DFT results

- Pbcn ZrO2 (001) slab in vacuum (5 cation layers), Miller indices referred to a 5.0 × 5.6 × 5.2 Å cell, clean surface: r²SCAN+rVV10 (remark: not checked against measurements; the Pbcn crystal isn't quite a minimum) effective coordination number (ECN) in cation layer 1, counting from the face with higher E_vac 4.9, effective coordination number (ECN) in cation layer 2, counting from the face with higher E_vac 6.2, effective coordination number (ECN) in cation layer 3, counting from the face with higher E_vac 6.1, effective coordination number (ECN) in cation layer 4, counting from the face with higher E_vac 5.8, effective coordination number (ECN) in cation layer 5, counting from the face with higher E_vac 4.6
- free-standing HfO2 slab (parent phase: polar orthorhombic Pca21, orientation: (001), cation layers: 6), polar direction c, 26 Å² surface cell with 1 H⁺ attached to the negative face and 1 Cl⁻ to the positive face: r²SCAN+rVV10 (remark: not checked against measurements) effective coordination number (ECN) in cation layer 1, counting from the positively polarised face 5.5, effective coordination number (ECN) in cation layer 2, counting from the positively polarised face 7.1, effective coordination number (ECN) in cation layer 3, counting from the positively polarised face 6.8, effective coordination number (ECN) in cation layer 4, counting from the positively polarised face 6.8, effective coordination number (ECN) in cation layer 5, counting from the positively polarised face 6.7, effective coordination number (ECN) in cation layer 6, counting from the positively polarised face 5.8
- free-standing Hf0.5Zr0.5O2 slab (parent phase: polar orthorhombic Pca21, orientation: (111), cation layers: 5), polarization along the c axis, alternating Hf/Zr layers, per 45 Å² surface cell: 2 adsorbed H2O per side, 1 H⁺ moved from the positive to the negative side: r²SCAN+rVV10 (remark: not checked against measurements) effective coordination number (ECN) in cation layer 1, counting from the positively polarised face 6.5, effective coordination number (ECN) in cation layer 2, counting from the positively polarised face 6.8, effective coordination number (ECN) in cation layer 3, counting from the positively polarised face 6.8, effective coordination number (ECN) in cation layer 4, counting from the positively polarised face 6.7, effective coordination number (ECN) in cation layer 5, counting from the positively polarised face 6.4
- C2/m β-Ga2O3 as a free-standing (100) film of 6 cation layers, Miller indices referred to a 12.2 × 3.0 × 5.8 Å cell, clean surface: r²SCAN+rVV10 (remark: not checked against measurements) layer-resolved ECoN averaged over both slab faces, cation layer 1 from the surface 4.5, layer-resolved ECoN averaged over both slab faces, cation layer 2 from the surface 4.9, layer-resolved ECoN averaged over both slab faces, cation layer 3 from the surface 4.9
- free-standing (100) film of 2 cation layers cut from body-centred tetragonal (P42/mnm) ZnO, Miller indices referred to a 5.5 × 5.5 × 3.3 Å cell, clean surface: r²SCAN+rVV10 (remark: not checked against measurements) layer-resolved ECoN averaged over both slab faces, cation layer 1 from the surface 3.2
- free-standing Al2O3(001) (θ parent phase, C2/m, thickness of 3 cation layers), Miller indices referred to a 11.8 × 2.9 × 5.6 Å cell, clean surface: r²SCAN+rVV10 (remark: not checked against measurements) effective coordination number (ECN) in cation layer 1, counting from the face with higher E_vac 3.9, effective coordination number (ECN) in cation layer 2, counting from the face with higher E_vac 4.8, effective coordination number (ECN) in cation layer 3, counting from the face with higher E_vac 4.2
- 14-cation-layer free-standing (210) slab of NaCl-type MgO (Fm-3m), pristine surface: r²SCAN+rVV10 (remark: not checked against measurements) layer-resolved ECoN averaged over both slab faces, cation layer 1 from the surface 3.9, layer-resolved ECoN averaged over both slab faces, cation layer 2 from the surface 4.9, layer-resolved ECoN averaged over both slab faces, cation layer 3 from the surface 5.8, layer-resolved ECoN averaged over both slab faces, cation layer 4 from the surface 6.0, layer-resolved ECoN averaged over both slab faces, cation layer 5 from the surface 6.0, layer-resolved ECoN averaged over both slab faces, cation layer 6 from the surface 6.0
- free-standing (100) film of 4 cation layers cut from body-centred tetragonal (P42/mnm) GaN, Miller indices referred to a 5.5 × 5.5 × 3.2 Å cell, clean surface: r²SCAN+rVV10 (remark: not checked against measurements) layer-resolved ECoN averaged over both slab faces, cation layer 1 from the surface 3.4, layer-resolved ECoN averaged over both slab faces, cation layer 2 from the surface 3.9